{"compound": "amorphous SiO2 with a methylated surface, used as a model of SiOCH, having 2.8 Si-CH3 and 1.4 OH per square nanometer", "system": "reaction O-[C5H13O2Si]* + MoO2Cl2 → O-MoO2Cl* + [C5H13O2Si]Cl at a full inhibitor layer of trimethoxy(propyl)silane (bound by Si(nPr)(OMe)3 + H* → SiC5H13O2* + CH4O; 0.7 per nm²), 1.45 nm² surface unit cell", "method": "ωB97M-V//r2SCAN+rVV10", "remark": "not checked against measurements; one patch of a glass that a learned potential made; the slab may have a lower form", "ΔE‡ relative to the separated reactants [eV]": 0.68, "Ea from the adsorbed state [eV]": 1.27, "ΔE, separated reactants → adsorbed products [eV]": -0.19, "reaction energy including product desorption, relative to the separated reactants [eV]": 0.66}